Formula & System & Functional & Remark & Result \\
\hline
single gas-phase pair of neutral W and Ir atoms & lowest electronic state found, interaction energy divided by the bare nuclear Coulomb repulsion & scalar-relativistic r2SCAN & not checked against measurements & V(r)/[Z₁Z₂e²/(4πε₀r)] at a separation of 0.45 Å 0.0412; V(r)/[Z₁Z₂e²/(4πε₀r)] at a separation of 0.5 Å 0.0322; V(r)/[Z₁Z₂e²/(4πε₀r)] at a separation of 0.6 Å 0.0195; V(r)/[Z₁Z₂e²/(4πε₀r)] at a separation of 0.7 Å 0.0124; V(r)/[Z₁Z₂e²/(4πε₀r)] at a separation of 0.8 Å 0.00803; V(r)/[Z₁Z₂e²/(4πε₀r)] at a separation of 0.9 Å 0.00526 \\
single gas-phase pair of neutral O and Mg atoms & lowest electronic state found, interaction energy divided by the bare nuclear Coulomb repulsion & scalar-relativistic r2SCAN & not checked against measurements & V(r)/[Z₁Z₂e²/(4πε₀r)] at a separation of 0.07 Å 0.628; V(r)/[Z₁Z₂e²/(4πε₀r)] at a separation of 0.1 Å 0.532; V(r)/[Z₁Z₂e²/(4πε₀r)] at a separation of 0.125 Å 0.466; V(r)/[Z₁Z₂e²/(4πε₀r)] at a separation of 0.15 Å 0.413; V(r)/[Z₁Z₂e²/(4πε₀r)] at a separation of 0.2 Å 0.333; V(r)/[Z₁Z₂e²/(4πε₀r)] at a separation of 0.25 Å 0.273 \\
an isolated pair of neutral Al and Cl atoms & lowest electronic state found, the interaction energy over the bare nuclei's repulsion & scalar-relativistic r2SCAN & not checked against measurements & V(r)/[Z₁Z₂e²/(4πε₀r)] at a separation of 0.9 Å 0.0258; V(r)/[Z₁Z₂e²/(4πε₀r)] at a separation of 1 Å 0.0197; V(r)/[Z₁Z₂e²/(4πε₀r)] at a separation of 1.1 Å 0.0145; V(r)/[Z₁Z₂e²/(4πε₀r)] at a separation of 1.2 Å 0.00998; V(r)/[Z₁Z₂e²/(4πε₀r)] at a separation of 1.3 Å 0.00630; V(r)/[Z₁Z₂e²/(4πε₀r)] at a separation of 1.4 Å 0.00344 \\
single gas-phase pair of neutral Zn and Ga atoms & lowest electronic state found, interaction energy divided by the bare nuclear Coulomb repulsion & scalar-relativistic r2SCAN & not checked against measurements & V(r)/[Z₁Z₂e²/(4πε₀r)] at a separation of 2 Å 9.5e-05; V(r)/[Z₁Z₂e²/(4πε₀r)] at a separation of 2.2 Å -2.42e-05; V(r)/[Z₁Z₂e²/(4πε₀r)] at a separation of 2.4 Å -7.69e-05 \\
single gas-phase pair of neutral Cl and Ge atoms & lowest electronic state found, interaction energy divided by the bare nuclear Coulomb repulsion & scalar-relativistic r2SCAN & not checked against measurements & V(r)/[Z₁Z₂e²/(4πε₀r)] at a separation of 1.1 Å 0.00797; V(r)/[Z₁Z₂e²/(4πε₀r)] at a separation of 1.2 Å 0.00551; V(r)/[Z₁Z₂e²/(4πε₀r)] at a separation of 1.3 Å 0.00361; V(r)/[Z₁Z₂e²/(4πε₀r)] at a separation of 1.4 Å 0.00218; V(r)/[Z₁Z₂e²/(4πε₀r)] at a separation of 1.5 Å 0.00113; V(r)/[Z₁Z₂e²/(4πε₀r)] at a separation of 1.6 Å 0.000366 \\
an isolated pair of neutral Si and Rb atoms & lowest electronic state found, the interaction energy over the bare nuclei's repulsion & scalar-relativistic r2SCAN & not checked against measurements & V(r)/[Z₁Z₂e²/(4πε₀r)] at a separation of 0.2 Å 0.261; V(r)/[Z₁Z₂e²/(4πε₀r)] at a separation of 0.25 Å 0.202; V(r)/[Z₁Z₂e²/(4πε₀r)] at a separation of 0.3 Å 0.158; V(r)/[Z₁Z₂e²/(4πε₀r)] at a separation of 0.35 Å 0.126; V(r)/[Z₁Z₂e²/(4πε₀r)] at a separation of 0.4 Å 0.103; V(r)/[Z₁Z₂e²/(4πε₀r)] at a separation of 0.45 Å 0.0862 \\
single gas-phase pair of neutral Mg and Ca atoms & lowest electronic state found, interaction energy divided by the bare nuclear Coulomb repulsion & scalar-relativistic r2SCAN & not checked against measurements & V(r)/[Z₁Z₂e²/(4πε₀r)] at a separation of 0.9 Å 0.0269; V(r)/[Z₁Z₂e²/(4πε₀r)] at a separation of 1 Å 0.0213; V(r)/[Z₁Z₂e²/(4πε₀r)] at a separation of 1.1 Å 0.0164; V(r)/[Z₁Z₂e²/(4πε₀r)] at a separation of 1.2 Å 0.0124; V(r)/[Z₁Z₂e²/(4πε₀r)] at a separation of 1.3 Å 0.00928; V(r)/[Z₁Z₂e²/(4πε₀r)] at a separation of 1.4 Å 0.00706 \\
single gas-phase pair of neutral S and In atoms & lowest electronic state found, interaction energy divided by the bare nuclear Coulomb repulsion & scalar-relativistic r2SCAN & not checked against measurements & V(r)/[Z₁Z₂e²/(4πε₀r)] at a separation of 1.3 Å 0.00373; V(r)/[Z₁Z₂e²/(4πε₀r)] at a separation of 1.4 Å 0.00253; V(r)/[Z₁Z₂e²/(4πε₀r)] at a separation of 1.5 Å 0.00161; V(r)/[Z₁Z₂e²/(4πε₀r)] at a separation of 1.6 Å 0.000901; V(r)/[Z₁Z₂e²/(4πε₀r)] at a separation of 1.8 Å -1.22e-05; V(r)/[Z₁Z₂e²/(4πε₀r)] at a separation of 2 Å -0.000470 \\
single gas-phase pair of neutral P and Y atoms & lowest electronic state found, interaction energy divided by the bare nuclear Coulomb repulsion & scalar-relativistic r2SCAN & not checked against measurements & V(r)/[Z₁Z₂e²/(4πε₀r)] at a separation of 0.2 Å 0.256; V(r)/[Z₁Z₂e²/(4πε₀r)] at a separation of 0.25 Å 0.196; V(r)/[Z₁Z₂e²/(4πε₀r)] at a separation of 0.3 Å 0.154; V(r)/[Z₁Z₂e²/(4πε₀r)] at a separation of 0.35 Å 0.124; V(r)/[Z₁Z₂e²/(4πε₀r)] at a separation of 0.4 Å 0.102; V(r)/[Z₁Z₂e²/(4πε₀r)] at a separation of 0.45 Å 0.0843 \\
an isolated pair of neutral Br and Tl atoms & lowest electronic state found, the interaction energy over the bare nuclei's repulsion & scalar-relativistic r2SCAN & not checked against measurements; lacks spin-orbit coupling, which matters here & V(r)/[Z₁Z₂e²/(4πε₀r)] at a separation of 1.8 Å 0.000236; V(r)/[Z₁Z₂e²/(4πε₀r)] at a separation of 2 Å -1.11e-05; V(r)/[Z₁Z₂e²/(4πε₀r)] at a separation of 2.2 Å -0.000149 \\
single gas-phase pair of neutral Ga and Au atoms & lowest electronic state found, interaction energy divided by the bare nuclear Coulomb repulsion & scalar-relativistic r2SCAN & not checked against measurements & V(r)/[Z₁Z₂e²/(4πε₀r)] at a separation of 0.35 Å 0.0842; V(r)/[Z₁Z₂e²/(4πε₀r)] at a separation of 0.4 Å 0.0658; V(r)/[Z₁Z₂e²/(4πε₀r)] at a separation of 0.45 Å 0.0523; V(r)/[Z₁Z₂e²/(4πε₀r)] at a separation of 0.5 Å 0.0417; V(r)/[Z₁Z₂e²/(4πε₀r)] at a separation of 0.6 Å 0.0262; V(r)/[Z₁Z₂e²/(4πε₀r)] at a separation of 0.7 Å 0.0170 \\
single gas-phase pair of neutral C and Pt atoms & lowest electronic state found, interaction energy divided by the bare nuclear Coulomb repulsion & scalar-relativistic r2SCAN & not checked against measurements & V(r)/[Z₁Z₂e²/(4πε₀r)] at a separation of 0.2 Å 0.219; V(r)/[Z₁Z₂e²/(4πε₀r)] at a separation of 0.25 Å 0.168; V(r)/[Z₁Z₂e²/(4πε₀r)] at a separation of 0.3 Å 0.132; V(r)/[Z₁Z₂e²/(4πε₀r)] at a separation of 0.35 Å 0.104; V(r)/[Z₁Z₂e²/(4πε₀r)] at a separation of 0.4 Å 0.0822; V(r)/[Z₁Z₂e²/(4πε₀r)] at a separation of 0.45 Å 0.0660 \\
single gas-phase pair of neutral He and Fe atoms & lowest electronic state found, interaction energy divided by the bare nuclear Coulomb repulsion & scalar-relativistic r2SCAN & not checked against measurements & V(r)/[Z₁Z₂e²/(4πε₀r)] at a separation of 2 Å 0.00100; V(r)/[Z₁Z₂e²/(4πε₀r)] at a separation of 2.2 Å 0.000738; V(r)/[Z₁Z₂e²/(4πε₀r)] at a separation of 2.4 Å 0.000542; V(r)/[Z₁Z₂e²/(4πε₀r)] at a separation of 2.6 Å 0.000392; V(r)/[Z₁Z₂e²/(4πε₀r)] at a separation of 2.8 Å 0.000280; V(r)/[Z₁Z₂e²/(4πε₀r)] at a separation of 3 Å 0.000198 \\
single gas-phase pair of neutral Si and Sc atoms & lowest electronic state found, interaction energy divided by the bare nuclear Coulomb repulsion & scalar-relativistic r2SCAN & not checked against measurements & V(r)/[Z₁Z₂e²/(4πε₀r)] at a separation of 1 Å 0.0177; V(r)/[Z₁Z₂e²/(4πε₀r)] at a separation of 1.1 Å 0.0122; V(r)/[Z₁Z₂e²/(4πε₀r)] at a separation of 1.2 Å 0.00836; V(r)/[Z₁Z₂e²/(4πε₀r)] at a separation of 1.3 Å 0.00569; V(r)/[Z₁Z₂e²/(4πε₀r)] at a separation of 1.4 Å 0.00383; V(r)/[Z₁Z₂e²/(4πε₀r)] at a separation of 1.5 Å 0.00251 \\
free pair of neutral magnesium atoms & lowest electronic state found, interaction energy divided by the bare nuclear Coulomb repulsion & scalar-relativistic r2SCAN & not checked against measurements & V(r)/[Z₁Z₂e²/(4πε₀r)] at a separation of 1.4 Å 0.00813; V(r)/[Z₁Z₂e²/(4πε₀r)] at a separation of 1.5 Å 0.00689; V(r)/[Z₁Z₂e²/(4πε₀r)] at a separation of 1.6 Å 0.00586; V(r)/[Z₁Z₂e²/(4πε₀r)] at a separation of 1.8 Å 0.00419; V(r)/[Z₁Z₂e²/(4πε₀r)] at a separation of 2 Å 0.00294; V(r)/[Z₁Z₂e²/(4πε₀r)] at a separation of 2.2 Å 0.00200 \\
single gas-phase pair of neutral Rb and Sr atoms & lowest electronic state found, interaction energy divided by the bare nuclear Coulomb repulsion & scalar-relativistic r2SCAN & not checked against measurements & V(r)/[Z₁Z₂e²/(4πε₀r)] at a separation of 1.3 Å 0.00456; V(r)/[Z₁Z₂e²/(4πε₀r)] at a separation of 1.4 Å 0.00351; V(r)/[Z₁Z₂e²/(4πε₀r)] at a separation of 1.5 Å 0.00272; V(r)/[Z₁Z₂e²/(4πε₀r)] at a separation of 1.6 Å 0.00211; V(r)/[Z₁Z₂e²/(4πε₀r)] at a separation of 1.8 Å 0.00130; V(r)/[Z₁Z₂e²/(4πε₀r)] at a separation of 2 Å 0.000823 \\
single gas-phase pair of neutral Si and Pb atoms & lowest electronic state found, interaction energy divided by the bare nuclear Coulomb repulsion & scalar-relativistic r2SCAN & not checked against measurements & V(r)/[Z₁Z₂e²/(4πε₀r)] at a separation of 0.25 Å 0.161; V(r)/[Z₁Z₂e²/(4πε₀r)] at a separation of 0.3 Å 0.125; V(r)/[Z₁Z₂e²/(4πε₀r)] at a separation of 0.35 Å 0.0983; V(r)/[Z₁Z₂e²/(4πε₀r)] at a separation of 0.4 Å 0.0785; V(r)/[Z₁Z₂e²/(4πε₀r)] at a separation of 0.45 Å 0.0631; V(r)/[Z₁Z₂e²/(4πε₀r)] at a separation of 0.5 Å 0.0511 \\
single gas-phase pair of neutral Y and Re atoms & lowest electronic state found, interaction energy divided by the bare nuclear Coulomb repulsion & scalar-relativistic r2SCAN & not checked against measurements; lacks spin-orbit coupling, which matters here & V(r)/[Z₁Z₂e²/(4πε₀r)] at a separation of 1.1 Å 0.00354; V(r)/[Z₁Z₂e²/(4πε₀r)] at a separation of 1.2 Å 0.00236; V(r)/[Z₁Z₂e²/(4πε₀r)] at a separation of 1.3 Å 0.00155; V(r)/[Z₁Z₂e²/(4πε₀r)] at a separation of 1.4 Å 0.000986; V(r)/[Z₁Z₂e²/(4πε₀r)] at a separation of 1.5 Å 0.000598; V(r)/[Z₁Z₂e²/(4πε₀r)] at a separation of 1.6 Å 0.000340 \\
free pair of neutral potassium atoms & lowest electronic state found, interaction energy divided by the bare nuclear Coulomb repulsion & scalar-relativistic r2SCAN & not checked against measurements & V(r)/[Z₁Z₂e²/(4πε₀r)] at a separation of 1.8 Å 0.00259; V(r)/[Z₁Z₂e²/(4πε₀r)] at a separation of 2 Å 0.00153; V(r)/[Z₁Z₂e²/(4πε₀r)] at a separation of 2.2 Å 0.000920; V(r)/[Z₁Z₂e²/(4πε₀r)] at a separation of 2.4 Å 0.000566; V(r)/[Z₁Z₂e²/(4πε₀r)] at a separation of 2.6 Å 0.000340; V(r)/[Z₁Z₂e²/(4πε₀r)] at a separation of 2.8 Å 0.000175 \\
single gas-phase pair of neutral Ca and Se atoms & lowest electronic state found, interaction energy divided by the bare nuclear Coulomb repulsion & scalar-relativistic r2SCAN & not checked against measurements & V(r)/[Z₁Z₂e²/(4πε₀r)] at a separation of 0.6 Å 0.0424; V(r)/[Z₁Z₂e²/(4πε₀r)] at a separation of 0.7 Å 0.0303; V(r)/[Z₁Z₂e²/(4πε₀r)] at a separation of 0.8 Å 0.0224; V(r)/[Z₁Z₂e²/(4πε₀r)] at a separation of 0.9 Å 0.0166; V(r)/[Z₁Z₂e²/(4πε₀r)] at a separation of 1 Å 0.0122; V(r)/[Z₁Z₂e²/(4πε₀r)] at a separation of 1.1 Å 0.00876 \\
single gas-phase pair of neutral Cs and Ta atoms & lowest electronic state found, interaction energy divided by the bare nuclear Coulomb repulsion & scalar-relativistic r2SCAN & not checked against measurements; lacks spin-orbit coupling, which matters here & V(r)/[Z₁Z₂e²/(4πε₀r)] at a separation of 2 Å 0.000190; V(r)/[Z₁Z₂e²/(4πε₀r)] at a separation of 2.2 Å 7.79e-05; V(r)/[Z₁Z₂e²/(4πε₀r)] at a separation of 2.4 Å 1.54e-05; V(r)/[Z₁Z₂e²/(4πε₀r)] at a separation of 2.6 Å -1.62e-05; V(r)/[Z₁Z₂e²/(4πε₀r)] at a separation of 2.8 Å -3.86e-05 \\
single gas-phase pair of neutral Zr and Hg atoms & lowest electronic state found, interaction energy divided by the bare nuclear Coulomb repulsion & scalar-relativistic r2SCAN & not checked against measurements; r2SCAN's free Zr atom has a configuration that isn't the lowest in CCSD(T) & V(r)/[Z₁Z₂e²/(4πε₀r)] at a separation of 1.1 Å 0.00410; V(r)/[Z₁Z₂e²/(4πε₀r)] at a separation of 1.2 Å 0.00292; V(r)/[Z₁Z₂e²/(4πε₀r)] at a separation of 1.3 Å 0.00209; V(r)/[Z₁Z₂e²/(4πε₀r)] at a separation of 1.4 Å 0.00152; V(r)/[Z₁Z₂e²/(4πε₀r)] at a separation of 1.5 Å 0.00110; V(r)/[Z₁Z₂e²/(4πε₀r)] at a separation of 1.6 Å 0.000796 \\
an isolated pair of neutral Ga and Zr atoms & lowest electronic state found, the interaction energy over the bare nuclei's repulsion & scalar-relativistic r2SCAN & not checked against measurements & V(r)/[Z₁Z₂e²/(4πε₀r)] at a separation of 0.3 Å 0.134; V(r)/[Z₁Z₂e²/(4πε₀r)] at a separation of 0.35 Å 0.105; V(r)/[Z₁Z₂e²/(4πε₀r)] at a separation of 0.4 Å 0.0834; V(r)/[Z₁Z₂e²/(4πε₀r)] at a separation of 0.45 Å 0.0669; V(r)/[Z₁Z₂e²/(4πε₀r)] at a separation of 0.5 Å 0.0547; V(r)/[Z₁Z₂e²/(4πε₀r)] at a separation of 0.6 Å 0.0359 \\
single gas-phase pair of neutral Tc and Tl atoms & lowest electronic state found, interaction energy divided by the bare nuclear Coulomb repulsion & scalar-relativistic r2SCAN & not checked against measurements & V(r)/[Z₁Z₂e²/(4πε₀r)] at a separation of 0.9 Å 0.00815; V(r)/[Z₁Z₂e²/(4πε₀r)] at a separation of 1 Å 0.00568 \\
an isolated pair of neutral Ba and La atoms & lowest electronic state found, the interaction energy over the bare nuclei's repulsion & scalar-relativistic r2SCAN & not checked against measurements; r2SCAN's free La atom has a configuration that isn't the lowest in CCSD(T) & V(r)/[Z₁Z₂e²/(4πε₀r)] at a separation of 1.2 Å 0.00433; V(r)/[Z₁Z₂e²/(4πε₀r)] at a separation of 1.3 Å 0.00336; V(r)/[Z₁Z₂e²/(4πε₀r)] at a separation of 1.4 Å 0.00259; V(r)/[Z₁Z₂e²/(4πε₀r)] at a separation of 1.5 Å 0.00196; V(r)/[Z₁Z₂e²/(4πε₀r)] at a separation of 1.6 Å 0.00146; V(r)/[Z₁Z₂e²/(4πε₀r)] at a separation of 1.8 Å 0.000772 \\
single gas-phase pair of neutral F and W atoms & lowest electronic state found, interaction energy divided by the bare nuclear Coulomb repulsion & scalar-relativistic r2SCAN & not checked against measurements & V(r)/[Z₁Z₂e²/(4πε₀r)] at a separation of 0.5 Å 0.0504; V(r)/[Z₁Z₂e²/(4πε₀r)] at a separation of 0.6 Å 0.0328; V(r)/[Z₁Z₂e²/(4πε₀r)] at a separation of 0.7 Å 0.0211 \\
an isolated pair of neutral Sc and Ba atoms & lowest electronic state found, the interaction energy over the bare nuclei's repulsion & scalar-relativistic r2SCAN & not checked against measurements & V(r)/[Z₁Z₂e²/(4πε₀r)] at a separation of 2 Å 0.000394; V(r)/[Z₁Z₂e²/(4πε₀r)] at a separation of 2.2 Å 0.000142; V(r)/[Z₁Z₂e²/(4πε₀r)] at a separation of 2.4 Å -8.31e-06; V(r)/[Z₁Z₂e²/(4πε₀r)] at a separation of 2.6 Å -9.49e-05 \\
an isolated pair of neutral Ca and Fe atoms & lowest electronic state found, the interaction energy over the bare nuclei's repulsion & scalar-relativistic r2SCAN & not checked against measurements & V(r)/[Z₁Z₂e²/(4πε₀r)] at a separation of 0.5 Å 0.0661; V(r)/[Z₁Z₂e²/(4πε₀r)] at a separation of 0.6 Å 0.0425; V(r)/[Z₁Z₂e²/(4πε₀r)] at a separation of 0.7 Å 0.0267; V(r)/[Z₁Z₂e²/(4πε₀r)] at a separation of 0.8 Å 0.0173; V(r)/[Z₁Z₂e²/(4πε₀r)] at a separation of 0.9 Å 0.0115; V(r)/[Z₁Z₂e²/(4πε₀r)] at a separation of 1 Å 0.00782 \\
single gas-phase pair of neutral H and Os atoms & lowest electronic state found, interaction energy divided by the bare nuclear Coulomb repulsion & scalar-relativistic r2SCAN & not checked against measurements & V(r)/[Z₁Z₂e²/(4πε₀r)] at a separation of 0.3 Å 0.139; V(r)/[Z₁Z₂e²/(4πε₀r)] at a separation of 0.35 Å 0.112; V(r)/[Z₁Z₂e²/(4πε₀r)] at a separation of 0.4 Å 0.0908 \\
single gas-phase pair of neutral Sc and Y atoms & lowest electronic state found, interaction energy divided by the bare nuclear Coulomb repulsion & scalar-relativistic r2SCAN & not checked against measurements & V(r)/[Z₁Z₂e²/(4πε₀r)] at a separation of 2 Å 9.32e-05; V(r)/[Z₁Z₂e²/(4πε₀r)] at a separation of 2.2 Å -9.63e-05; V(r)/[Z₁Z₂e²/(4πε₀r)] at a separation of 2.4 Å -0.000195 \\
an isolated pair of neutral Ge and Au atoms & lowest electronic state found, the interaction energy over the bare nuclei's repulsion & scalar-relativistic r2SCAN & not checked against measurements & V(r)/[Z₁Z₂e²/(4πε₀r)] at a separation of 1.4 Å 0.00112; V(r)/[Z₁Z₂e²/(4πε₀r)] at a separation of 1.5 Å 0.000700; V(r)/[Z₁Z₂e²/(4πε₀r)] at a separation of 1.6 Å 0.000403; V(r)/[Z₁Z₂e²/(4πε₀r)] at a separation of 1.8 Å 5.07e-05; V(r)/[Z₁Z₂e²/(4πε₀r)] at a separation of 2 Å -0.000115; V(r)/[Z₁Z₂e²/(4πε₀r)] at a separation of 2.2 Å -0.000184 \\
single gas-phase pair of neutral O and Ta atoms & lowest electronic state found, interaction energy divided by the bare nuclear Coulomb repulsion & scalar-relativistic r2SCAN & not checked against measurements & V(r)/[Z₁Z₂e²/(4πε₀r)] at a separation of 0.5 Å 0.0508; V(r)/[Z₁Z₂e²/(4πε₀r)] at a separation of 0.6 Å 0.0332; V(r)/[Z₁Z₂e²/(4πε₀r)] at a separation of 0.7 Å 0.0214 \\